r2SCAN run on LiUAsN (P4/nmm) finished: states at Fermi level with spin-orbit coupling = 0.53 per eV per atom
r2SCAN run on tetragonal La2Rh3PtP4 (No. 115) finished: states at Fermi level with spin-orbit coupling = 0.45 per eV per atom, cohesive energy with spin-orbit coupling = 5.42 eV/atom
r2SCAN run on tetragonal Ca6AuIn2 (No. 136) finished: states at Fermi level with spin-orbit coupling = 0.36 per eV per atom
r2SCAN run on tetragonal Sc5PtGa4 (No. 123) finished: states at Fermi level with spin-orbit coupling = 0.35 per eV per atom
r²SCAN+rVV10 run on rhombohedral Sr3LaY3Te8 (No. 166) finished: states at Fermi level with spin-orbit coupling = 0.32 per eV per atom
r2SCAN run on rhombohedral Ta3Mo2 (No. 166) finished: states at Fermi level with spin-orbit coupling = 0.73 per eV per atom
r2SCAN run on tetragonal Hf4RuRh3 (No. 139) finished: states at Fermi level with spin-orbit coupling = 0.72 per eV per atom, cohesive energy with spin-orbit coupling = 6.62 eV/atom
r²SCAN+rVV10 run on tetragonal AgCuZnSnTe4 (No. 82) finished: states at Fermi level with spin-orbit coupling = 0.03 per eV per atom
r²SCAN+rVV10 run on tetragonal Ba2Ag4SnSb3 (No. 115) finished: states at Fermi level with spin-orbit coupling = 0.30 per eV per atom
r2SCAN run on orthorhombic Ca2Pt6GeP (No. 59) finished: states at Fermi level with spin-orbit coupling = 0.45 per eV per atom
r2SCAN run on orthorhombic TaVGa (No. 74) finished: states at Fermi level with spin-orbit coupling = 0.61 per eV per atom
r2SCAN run on orthorhombic Ca3Mg4Au4 (No. 71) finished: states at Fermi level with spin-orbit coupling = 0.44 per eV per atom
r2SCAN run on tetragonal SrMgIr2Si (No. 129) finished: states at Fermi level with spin-orbit coupling = 0.25 per eV per atom
r²SCAN+rVV10 run on trigonal Cs3Hg2CdBr9 (No. 164) finished: states at Fermi level with spin-orbit coupling = 0.04 per eV per atom
r2SCAN run on cubic Cu6FeSnS8 (No. 216) finished: states at Fermi level with spin-orbit coupling = 0.55 per eV per atom
r2SCAN run on monoclinic TiTaS3 (No. 11) finished: states at Fermi level with spin-orbit coupling = 0.42 per eV per atom, cohesive energy with spin-orbit coupling = 5.57 eV/atom
r²SCAN+rVV10 run on monoclinic VSe4At (No. 15) finished: states at Fermi level with spin-orbit coupling = 0.12 per eV per atom
r2SCAN run on rhombohedral CoIr2Zn (No. 160) finished: states at Fermi level with spin-orbit coupling = 0.70 per eV per atom, cohesive energy with spin-orbit coupling = 4.81 eV/atom
r2SCAN run on hexagonal Hf3AuC2 (No. 194) finished: states at Fermi level with spin-orbit coupling = 0.53 per eV per atom
r2SCAN run on hexagonal ScZrSnC (No. 186) finished: states at Fermi level with spin-orbit coupling = 0.25 per eV per atom
r2SCAN run on SrAu4Zn2Al (R-3m) finished: states at Fermi level with spin-orbit coupling = 0.34 per eV per atom
r2SCAN run on Ta3Nb13 (Amm2) finished: states at Fermi level with spin-orbit coupling = 1.36 per eV per atom, cohesive energy with spin-orbit coupling = 6.57 eV/atom
r2SCAN run on orthorhombic Ag2SbAsS4 (No. 74) finished: states at Fermi level with spin-orbit coupling = 0.03 per eV per atom
r2SCAN run on La2YSn (P4/mmm) finished: states at Fermi level with spin-orbit coupling = 1.03 per eV per atom
r2SCAN run on U3Cu3Sn4 (I-43d) finished: states at Fermi level with spin-orbit coupling = 0.74 per eV per atom
r2SCAN run on tetragonal Ir4PdAl5 (No. 123) finished: states at Fermi level with spin-orbit coupling = 0.14 per eV per atom
r2SCAN run on cubic Ti6IrBi (No. 200) finished: states at Fermi level with spin-orbit coupling = 1.06 per eV per atom
r2SCAN run on tetragonal Ta5Mo4Pt (No. 123) finished: states at Fermi level with spin-orbit coupling = 0.54 per eV per atom
r2SCAN run on orthorhombic Ta2CoP (No. 38) finished: states at Fermi level with spin-orbit coupling = 0.81 per eV per atom, cohesive energy with spin-orbit coupling = 6.36 eV/atom
r2SCAN run on tetragonal Ti2NiPt2CuAl2 (No. 115) finished: states at Fermi level with spin-orbit coupling = 0.53 per eV per atom, cohesive energy with spin-orbit coupling = 5.20 eV/atom
r2SCAN run on tetragonal Fe6IrPt (No. 123) finished: states at Fermi level with spin-orbit coupling = 0.53 per eV per atom, cohesive energy with spin-orbit coupling = 5.06 eV/atom
r²SCAN+rVV10 run on rhombohedral Tl2RhCl6 (No. 148) finished: states at Fermi level with spin-orbit coupling = 0.56 per eV per atom